Computed values

HSE06+D3 run on hexagonal Ga2TeS [P6_3mc, no. 186], at 3 GPa finished: relative change in volume ΔV/V_0 = -9.562 %
PET-OMat-S (machine-learned potential) run on trigonal TaNb3C2Sb2 [P3m1, no. 156] finished: mean atomic volume = 16.1 Å^3/atom
DFT (r2SCAN) run on rhombohedral Sr2CuAl [R3m, no. 160] finished: calculated density = 3.199 g/cm3, mean distance to the closest neighbouring atom = 2.925 Å, lattice constant a = 4.402 Å, unit cell dimension c = 24.66 Å, Al-site bond length averaged over the 3 nearest neighbours = 2.542 Å
HISS run on monoclinic MoGeSi [C2/c, no. 15] finished: near-Fermi-level density of states (DOS, window half-width ≈ 0.2 eV) = 0.123 states/eV per atom
DFT (r2SCAN) run on Ca2HfZrSbP3 [Pm] (remark: without LO-TO splitting) finished: highest optical phonon frequency at Γ = 315 cm^-1
DFT (PBEsol) run on tetragonal NaLaVO4 [P4/nmm, no. 129], -2.25% uniaxial strain along [001] (remark: not the ground state) finished: near-Fermi-level density of states (DOS, window half-width ≈ 0.4 eV) = 0.465 states/eV per atom, spin polarisation near the Fermi level = 65.48 %, largest local spin magnetic moment μ_spin = 0.548 Bohr magnetons, E(ε) − E(0) = 1.723 meV atom⁻¹, tension-positive uniaxial stress = -2.049 GPa
PET-OMAD-S (machine-learned potential) run on tetragonal Pd3Hg [I4/mmm, no. 139] finished: lowest optical phonon frequency at Γ (imaginary shown as negative) = 118.3 cm^-1
HSE12s+SOC run on orthorhombic La6Cu3Ni [Amm2, no. 38], +1% uniaxial strain along [010] finished: mean atomic volume = 27.8 Å^3/atom
hybrid DFT (HSE06) run on hexagonal CaAuBi [P6_3mc, no. 186] finished: calculated E_gap = 0.00 eV
hybrid DFT (HSE06) run on zinc-blende InSb [F-43m], +3.6% uniaxial strain along [110] (remark: doubtful: the gap is so narrow that the bands may be crossed or inverted) finished: calculated E_gap = 0.12 eV [measured: unstrained InSb (sphalerite, F-43m): band gap 0.17 eV (300 K, direct)]
HISS run on rhombohedral Y3AlN4 [R3m, no. 160] finished: calculated E_g (direct) = 3.773 eV
PET-OMAD-S (machine-learned potential) run on monoclinic PdSe5 [P2/m, no. 10] finished: incompressibility = 45 GPa
hybrid DFT (HSE06) run on orthorhombic Tl2PdCl3Br [Amm2, no. 38] finished: E_form = -0.94 eV per atom
DFT (r2SCAN) run on orthorhombic In5Sb3S3 [Pmm2, no. 25], on the lattice of In5Sb3Se3 finished: mean distance to the closest neighbouring atom = 2.592 Å, average distance from the S site to the atoms in its nearest-neighbour shell = 2.542 Å
PBEsol+DMFT run on monoclinic Ta5Ru [C2/m, no. 12], -3% uniaxial strain along [010] finished: maximum long-time d-shell magnetic moment in the paramagnetic phase = 0.055 Bohr magnetons, largest instantaneous d-shell magnetic moment = 1.507 Bohr magnetons, ratio of the quasiparticle effective mass to the band mass = 1.012
PBEsol+DMFT run on rhombohedral Zr3V3N4 [R32, no. 155] finished: calculated E_gap = 0.00 eV
DFT (r2SCAN) run on Ti2ZrZn3 [P4/mmm] finished: E_form = -0.26 eV per atom
rSCAN run on orthorhombic RhCu3 [Cmmm, no. 65] finished: calculated E_gap = 0.00 eV
DFT (r2SCAN) run on Rh2PtCuAl4 [R-3m] finished: mean atomic volume = 13.4 Å^3/atom
DFT (PBEsol) run on cubic ScZrRu2 [Fm-3m, no. 225] (remark: without LO-TO splitting) finished: highest optical phonon frequency at Γ = 262 cm^-1
DFT (PBEsol) run on Zn2SnSiAs4 [I-42m], at 1.5 GPa finished: mean atomic volume = 22.5 Å^3/atom
DFT (r2SCAN) run on IrPdAl4 [C2/m] finished: E_form = -0.69 eV per atom
PET-OMAD-S+D3(BJ) (machine-learned potential) run on rhombohedral CsRb2Au3Bi2 [R-3m, no. 166] finished: incompressibility = 27 GPa
DFT (PBEsol) run on Sc3CoAl3Ge2 [P-62m] finished: mean atomic volume = 16.5 Å^3/atom
DFT (r2SCAN) run on MgV2Br6 [C2/m], on the lattice of MgV2Cl6 finished: largest local spin magnetic moment μ_spin = 2.641 Bohr magnetons
PET-OMat-S (machine-learned potential) run on hexagonal SrLiAs [P-6m2, no. 187] finished: E_form = -0.94 eV per atom
DFT (PBEsol) run on K3AgAu2Cl6 [C2/m] finished: incompressibility = 10 GPa
DD-RSH-CAM run on rhombohedral MgLa2ZrO6 [R3, no. 146] finished: calculated E_gap = 7.47 eV
PET-MAD-S 1.6 (machine-learned potential) run on tetragonal Pt5InAs [P4/mmm, no. 123] finished: E_form = -0.40 eV per atom
HSE12 run on monoclinic HfZrPt2Se4Te4 [C2/m, no. 12] finished: calculated E_gap = 0.00 eV
DFT (PBEsol) run on monoclinic GaSc2Al2N5 [C2, no. 5] finished: E_form = -1.31 eV per atom
r²SCAN+SOC run on NaCu2VSe4 [P-42m] finished: mean atomic volume = 27.5 Å^3/atom